DFT results

At the DFT (r2SCAN) level, an O atom (neighbours Ga at 1.81 Å (which has 5 O), Zn at 1.92 Å (4 O), Zn at 1.93 Å (4 O); 3.36 Å from the defect) at an O vacancy (charge 0; the missing O was bonded to 2 In and 1 Ga; nearest metals Ga at 1.2 Å, In at 1.8 Å, In at 2.6 Å, Ga at 3.3 Å and Zn at 3.6 Å) in low-density amorphous structure of InGaZnO4 at 5.53 grams per cubic centimetre (remark: not checked against measurements; a learned potential made the glass; with the core hole its sign may differ) shows an initial-state O 1s core-level binding energy shift relative to the O average in the defect-free film of -1.11 eV and an initial-state O 1s core-level binding energy shift relative to the same atom in the defect-free structure of -0.46 eV.

According to DFT (r2SCAN), an O atom (bonded to 2 In and 1 Ga; 3.76 Å from the defect) at an O vacancy (charge +2; the missing O was bonded to 1 In and 2 Ga; nearest metals In at 1.8 Å, Ga at 2.1 Å, Ga at 2.9 Å, Zn at 3.2 Å and Ga at 3.3 Å) in In-Ga-Zn oxide (amorphous, 1:2:1 metal atomic ratio) (remark: not checked against measurements; a learned potential made the glass; without the cell's charged background, about 0.2 eV higher per unit of positive charge; with the core hole its sign may differ) has an initial-state O 1s core-level binding energy shift relative to the O average in the defect-free film of -0.11 eV and an initial-state O 1s core-level binding energy shift relative to the same atom in the defect-free structure of -0.05 eV.